Computed values

Q: What does G0W0@ωB97X-D3(BJ)//ωB97X-D3(BJ) give for gaseous FCN (name: cyanogen fluoride) (remark: not checked against measurements)?
A: The binding energy of occupied level 4, counted from the highest, with levels of like energy grouped is 23.2 eV and the binding energy of occupied level 5, counted from the highest, with levels of like energy grouped is 29.6 eV.